Computed values

ordered LaGe0.5Si0.5 (#12) | DFT-r2SCAN | average La Bader charge: 1.25 e | average Ge Bader charge: -1.28 e | average Si Bader charge: -1.21 e
GdO3Sc (#194) | DFT-r2SCAN | largest sphere-integrated spin magnetic moment: 6.86 μB | ΔE (lowest non-altermagnetic order minus lowest altermagnetic order): -4.1 meV per magnetic atom
MgPtSr (#129) | DFT-r2SCAN | strontium electric field gradient (Vzz): 0.98 ×10²¹ V/m² | asymmetry parameter of the electric field gradient at Sr: 0.00 | Sr quadrupolar coupling magnitude: 7.20 MHz | maximum strontium nuclear quadrupole resonance (NQR) frequency: 1.20 MHz | magnesium electric field gradient (Vzz): 0.25 ×10²¹ V/m² | asymmetry parameter of the electric field gradient at Mg: 0.00
Ge2Hf (#70) | DFT-r2SCAN (remark: metallic, and in good metals electrons carry most of the heat) | Wiedemann–Franz electronic thermal conductivity at 300 K: 50 W/(m K) | ratio of bulk modulus to shear modulus: 1.40 | speed of longitudinal sound waves: 4.86 km/s | transverse sound velocity: 2.94 km/s | average acoustic velocity: 3.25 km/s | TD: 373 K | lower limit of lattice thermal conductivity: 0.88 W/(m K)
Pt6Rh2Sn (#136) | DFT-r2SCAN | rhodium electric field gradient (Vzz): 1.03 ×10²¹ V/m² | asymmetry parameter of the electric field gradient at Rh: 0.20 | tin electric field gradient (Vzz): 3.93 ×10²¹ V/m² | asymmetry parameter of the electric field gradient at Sn: 0.54
CSb2Ti4 (#55) | DFT-r2SCAN | Ti–C nearest-neighbor distance: 2.05 Å | Ti–Sb nearest-neighbor distance: 2.74 Å
Au8TiZn2 (#12) | DFT-r2SCAN | D(EF) with spin-orbit interaction: 0.40 per eV per atom
Y2Pt3CuSi4 (P-4m2) | DFT-r2SCAN | Pt–Si nearest-neighbor distance: 2.40 Å | Cu–Si nearest-neighbor distance: 2.44 Å | Y–Si nearest-neighbor distance: 3.13 Å
Ti6IrSb (Pm-3) | DFT-r2SCAN | Sb quadrupolar coupling magnitude: 2.32 MHz | maximum antimony nuclear quadrupole resonance (NQR) frequency: 0.631 MHz
Ni5Pd (#65) | DFT-r2SCAN | volume dependence of the magnetic moment, ∂ln m/∂ln V: 0.80 | bulk modulus −V(∂P/∂V): 208 GPa
Ag6PtF12 (R-3) | DFT-r2SCAN | electron occupation of the 4d subshell per silver atom: 9.7 | occupied Ag 4d band center relative to the Fermi level: -1.73 eV | electron occupation of the 5d subshell per platinum atom: 7.4 | occupied Pt 5d band center relative to the Fermi level: -4.35 eV | electron occupation of the 2p subshell per fluorine atom: 5.6 | occupied F 2p band center relative to the Fermi level: -4.46 eV
Mn2Ru4Y3 (#2) | DFT-r2SCAN | average Y Bader charge: 1.55 e | average Mn Bader charge: 0.04 e | average Ru Bader charge: -1.18 e
C12H8N2O6S (Pmn21) | r2SCAN+rVV10 | S quadrupolar coupling magnitude: 1.47 MHz | maximum sulfur nuclear quadrupole resonance (NQR) frequency: 0.745 MHz
GeSeTe3Zr (#36) | DFT-r2SCAN | r2SCAN band gap without spin-orbit coupling: 0.65 eV
CaLa6Mg5 (#65) | DFT-r2SCAN | compression modulus: 32 GPa
Rh2ZnAl (Pmma) | DFT-r2SCAN | CIE L*: 76 | colour parameter a*: 0.00 | b* coordinate in CIELAB colour space: 1 | C*: 1